Computed values

crystal & space group & system & method & electronic density of states near the Fermi level (within about 0.2 eV) [states/eV per atom] \\
\hline
Au$_{2}$BaBiSb(100) surface & P4/nmm & 4.9-Å-thick slab & SOGGA & 0.293 \\